First-principles data

Calculations on a-InGaZnO4 with interstitial H (N = 168 atoms, sample 8, EF − E_CBM = 0, with respect to ½H2) with HSE06 (relaxed in HSE06) (remark: a learned potential made the glass; the activation energy is too high, to judge by measurements; corrected for the glass's own relaxation) yield a combined formation (lowest) and long-range migration energy, E_f + Eb, in the +1 charge state of 0.41 eV.